DFT results

At the HISS level, a Si vacancy near the interface of SiO2 on 4H-SiC(11-20) (in 4H-SiC, 5.3 Å from interface 2, site coordinated by 4 C) (remark: one site in one model; the same calculation in HSE06 missed its lab check) shows an effective correlation energy U (charge -2) of 0.46 eV and an effective correlation energy U (charge -3) of 0.53 eV. At the r2SCAN meta-GGA level, an O vacancy near the interface of amorphous HfO2 on amorphous Al2O3 (0.5 Å into the amorphous HfO2 from interface 2, at a site bonded to 1 Al + 3 Hf) (remark: one site in one model; not converged with the cell's size; the same calculation in HSE06 missed its lab check) shows an effective correlation energy U (charge -1) of -0.77 eV. According to r2SCAN meta-GGA, interstitial O in amorphous In-Ga-Zn oxide (In:Ga:Zn = 10:1:1) (at a site where it rests at charge 0 as a peroxide ion, with O bonded to In at 2.29 Å, In at 2.37 Å, and O bonded to Zn at 2.07 Å, In at 2.18 Å, In at 2.30 Å) (remark: a learned potential made the glass; not checked against measurements, and a related check on crystals missed; a single hole may be bound too weakly; one site in one model) has an effective correlation energy U of 0.22 eV. At the HSE06 hybrid DFT level, one N atom replacing one O atom in a-InGaZnO4 (O site, originally CN = 3 with r(O–Ga) = 1.84, 1.88 Å and r(O–Zn) = 2.03 Å) (remark: a learned potential made the glass; not checked against measurements, and a related check on crystals missed; a single hole may be bound too weakly; one site in one model) shows an effective correlation energy U of -0.07 eV. At the r2SCAN meta-GGA level, N-doped amorphous In-Ga-O (one N_O, In:Ga = 1:1) (O site, first coordination shell in the undefected structure: 3 Ga at 1.85, 1.88, 2.04 Å) (remark: a learned potential made the glass; not checked against measurements, and a related check on crystals missed; a single hole may be bound too weakly; one site in one model) shows an effective correlation energy U of -0.46 eV. At the r2SCAN meta-GGA level, N-doped amorphous In-Ga-O (one N_O, In:Ga = 1:2) (O site originally coordinated by three Ga at 1.90, 1.90 and 1.97 Å and one In at 2.54 Å) (remark: a learned potential made the glass; not checked against measurements, and a related check on crystals missed; a single hole may be bound too weakly; one site in one model) shows an effective correlation energy U of -0.48 eV. At the r2SCAN meta-GGA level, a Si vacancy near the interface of SiO2 on Si(001) under 1.5% biaxial tension (2.1 Å on the Si side of interface 1, site bonded to 4 Si atoms) (remark: one site in one model; the defect moves or rebonds away from this site; includes a wider rearrangement of the stack; the same calculation in HSE06 missed its lab check) shows an effective correlation energy U (charge +1) of -0.06 eV. According to r2SCAN meta-GGA, a Si dangling bond (backed by three N) near the interface of SiO2 on Si3N4 (model 2) (z = 2.3 Å into amorphous Si3N4, with z = 0 at interface 1) (remark: one site in one model; the same calculation in HSE06 missed its lab check) has an effective correlation energy U (charge 0) of 1.45 eV. According to HSE06 hybrid DFT, hydrogen interstitial near the interface between orthorhombic Hf0.5Zr0.5O2(100) and amorphous SiO2 (4.0 Å into the orthorhombic Hf0.5Zr0.5O2 from interface 2, bonded to 1 O at charge +1, bonded to 2 Hf + 1 Zr at charge -1) (remark: one site in one model; the H stays a proton, with its electrons on the stack's own atoms; this method missed its lab check) has an effective correlation energy U (charge 0) of -2.01 eV. According to HISS, a peroxide defect (q = +2) formed by hole self-trapping in amorphous Ga-Zn oxide with Ga:Zn = 5:1 (on atoms within a few Å of an O site at the top of the valence band, originally bonded to Ga at 1.90 Å, Ga at 1.90 Å, Zn at 2.07 Å, Ga at 2.29 Å) (remark: a learned potential made the glass; not checked against measurements, and a related check on crystals missed; a single hole may be bound too weakly; one site in one model) has an effective correlation energy U of -1.10 eV. According to HSE06 hybrid DFT, interstitial O in amorphous In-Ga-Zn oxide (In:Ga:Zn = 1:1:2) (at a site where it rests at charge 0 as a peroxide ion, with O bonded to Ga at 1.96 Å, Zn at 2.06 Å, and O bonded to Ga at 1.88 Å, Zn at 1.93 Å) (remark: a learned potential made the glass; not checked against measurements, and a related check on crystals missed; a single hole may be bound too weakly; one site in one model) has an effective correlation energy U of -0.36 eV. At the HSE06 hybrid DFT level, missing O atom near the interface of an Al2O3 film on Si(001) (in amorphous Al2O3, 1.4 Å from interface 1 (Al2O3 on the top Si(001) surface), site bonded to 2 Al and 1 Si) (remark: one site in one model; a nearby site is lower; a lower state of another sort isn't counted; a lower structure may be missing; this method missed its lab check) shows an effective correlation energy U (charge +1) of 0.66 eV. At the HISS level, near-interface V_N, Si3N4 on the polar faces of GaN (N-face (000-1) GaN/a-Si3N4 interface 2, site 5.3 Å into the Si3N4, bonded to 3 Si) (remark: one site in one model; includes a wider rearrangement of the stack; the defect moves or rebonds away from this site; the same calculation in HSE06 missed its lab check) shows an effective correlation energy U (charge +1) of 1.26 eV and an effective correlation energy U (charge 0) of 0.39 eV. At the r2SCAN meta-GGA level, a Ga vacancy near the interface of Al2O3 on GaN(0001) (d = 4.2 Å from interface 2 into GaN, (000-1) N-face of GaN abutting Al2O3, NN: 4 N) (remark: one site in one model; the same calculation in HSE06 missed its lab check) shows an effective correlation energy U (charge -1) of 0.35 eV and an effective correlation energy U (charge -2) of 0.41 eV. According to DD-PBE0, O_i in a-Ga2O3 (at a site where it rests at charge 0 as a peroxide ion, with O bonded to Ga at 2.14 Å, Ga at 2.16 Å, and O bonded to Ga at 1.84 Å) (remark: a learned potential made the glass; not checked against measurements, and a related check on crystals missed; a single hole may be bound too weakly; one site in one model) has an effective correlation energy U of -1.02 eV. According to HSE06 (relaxed in HSE06), O interstitial in amorphous In-Ga-O (In:Ga = 2:1) (site whose relaxed q = 0 state is a peroxy group, bonds in Å: first O to Ga 1.88 and In 2.39, second O to Ga 1.90 and In 2.23) (remark: a learned potential made the glass; not checked against measurements, and a related check on crystals missed; one site in one model; a lower form of another sort isn't counted) has an effective correlation energy U of -1.22 eV. At the HSE06 (relaxed in HSE06) level, N on O's site in amorphous In-Zn oxide (In:Zn = 1:1) (at an O site originally bonded to Zn at 1.92 Å, Zn at 1.96 Å, Zn at 2.04 Å, In at 2.21 Å) (remark: a learned potential made the glass; not checked against measurements, and a related check on crystals missed; one site in one model; includes a lasting rearrangement of the glass) shows an effective correlation energy U of -0.59 eV. At the TASK level, a Si vacancy near the interface of pseudomorphic Si0.75Ge0.25 on Si(001) (0.7 Å into the Si from interface 1, at a site bonded to 4 Si) (remark: one site in one model; a nearby site is lower; a lower state of another sort isn't counted; the same calculation in HSE06 missed its lab check) shows an effective correlation energy U (charge +1) of 0.08 eV, an effective correlation energy U (charge 0) of 0.61 eV and an effective correlation energy U (charge -1) of -0.02 eV. According to DD-PBE0, an O2 molecule at an interstitial site in amorphous InGaZnO with an In:Ga:Zn ratio of 1:3:6 (site next to a void, relaxing at q = 0 to triplet O2 with one O–Zn bond of 2.43 Å and no metal bond on the other O) (remark: a learned potential made the glass; not checked against measurements, and a related check on crystals missed; one site in one model) has an effective correlation energy U of 0.18 eV. According to HISS, V_O near an interface of HfO2/SiO2/Si(001) (depth 1.3 Å in a-SiO2 from interface 4, the lower face of Si(001), with 2 Si nearest neighbours) (remark: one site in one model; the same calculation in HSE06 missed its lab check) has an effective correlation energy U (charge +1) of -1.03 eV. According to HSE06 (relaxed in HSE06), a peroxide defect (q = +2) formed by hole self-trapping in amorphous Ga-Zn oxide with Ga:Zn = 1:1 (on atoms within a few angstroms of one oxygen site at the valence band top, originally bonded to gallium at 1.81 Å and zinc at 1.88 and 1.96 Å) (remark: a learned potential made the glass; not checked against measurements, and a related check on crystals missed; one site in one model; includes a lasting rearrangement of the glass) has an effective correlation energy U of -1.34 eV. According to HSE06 hybrid DFT, an interstitial O2 molecule in amorphous In-Ga-Zn oxide (In:Ga:Zn = 5:1:3) (at a site beside a void where it rests at charge 0 as a triplet O2 molecule, with O bonded to no metal, and O bonded to In at 2.59 Å) (remark: a learned potential made the glass; not checked against measurements, and a related check on crystals missed; one site in one model) has an effective correlation energy U of 0.58 eV. At the HSE06 (relaxed in HSE06) level, the nitrogen-on-oxygen substitutional defect in amorphous indium-gallium-zinc oxide (In:Ga:Zn molar ratio of 2:1:3) (O site, originally CN = 3 with r(O–Zn) = 1.88, 1.92 Å and r(O–In) = 2.04 Å) (remark: a learned potential made the glass; not checked against measurements, and a related check on crystals missed; one site in one model; includes a lasting rearrangement of the glass) shows an effective correlation energy U of -0.30 eV. According to TASK, a Si_3≡Si• defect near the interface of the Al2O3/SiO2/Si(001) stack (bottom interface Si(001)/SiO2, no. 4, 0.7 Å on the Si side) (remark: one site in one model; the same calculation in HSE06 failed its lab check) has an effective correlation energy U (charge 0) of 1.01 eV. At the TASK level, O-vacancy defect near the interface between Al2O3 and Al0.25Ga0.75N(0001) (Ga-face (0001) Al0.25Ga0.75N/a-Al2O3 interface 1, site 3.0 Å into the Al2O3, bonded to 4 Al) (remark: one site in one model; a lower structure may be missing; the same calculation in HSE06 missed its lab check) shows an effective correlation energy U (charge +1) of 0.06 eV. According to r2SCAN meta-GGA, the H interstitial at the SiO2/Si0.75Ge0.25(110) interface (Si0.75Ge0.25 strained to Si) (Si0.75Ge0.25, 0.1 Å from interface 2, bonding to Si: 2 at charge +1, 1 at charge -1) (remark: one site in one model; its depth differs with its charge; the same calculation in HSE06 missed its lab check) has an effective correlation energy U (charge 0) of -0.30 eV.